We ran r²SCAN on LaFeSn3 [I4mm] and found that its Sn 5s PDOS per atom integrated over occupied states is 1.5, its centroid of the occupied Sn 5s PDOS (EF = 0) is -7.29 eV, its Sn 5p PDOS per atom integrated over occupied states is 2.7 and its centroid of the occupied Sn 5p PDOS (EF = 0) is -2.78 eV. When Ti2Se3S [Pm] is calculated with r2SCAN+rVV10, the Ti 3d PDOS per atom integrated over occupied states is 2.7, the centroid of the occupied Ti 3d PDOS (EF = 0) is -3.12 eV, the Se 4p PDOS per atom integrated over occupied states is 4.5, the centroid of the occupied Se 4p PDOS (EF = 0) is -2.95 eV, the S 3p PDOS per atom integrated over occupied states is 4.6 and the centroid of the occupied S 3p PDOS (EF = 0) is -3.47 eV.